Simulation summary

According to PBE+D3(BJ), RbNaO8I2 in R3m (remark: doubtful) has a hole mass (harmonic mean over directions) of 3.194 m_e.
At the revPBE+D3(BJ) level, CsRbI8 in Pc (remark: doubtful) shows a hole mass (harmonic mean over directions) of 2.391 m_e.
According to r2SCAN, BaMnO3 in R3m (+4.5% biaxial strain in the (0001) plane, other dimensions held) has a hole mass (harmonic mean over directions) of 2.563 m_e, a largest spin moment on one atom of 2.817 μB, an energy relative to the unstrained cell of 41.03 meV/atom and a mean in-plane stress, positive in tension of 10.51 GPa. When unstrained BaMnO3 (hexagonal, P63/mmc) is measured, the ordered moment is 3 μB (for Mn, 1.8 K).
At the rVV10 level, Sc2Ge2Te5 in P-3m1 shows a hole mass (harmonic mean over directions) of 0.815 m_e, a shear modulus (Hill average) of 20.83 GPa, a Young's modulus (Hill average) of 52.39 GPa, an elastic constant C11 of 74.91 GPa and an elastic constant C12 of 20.26 GPa.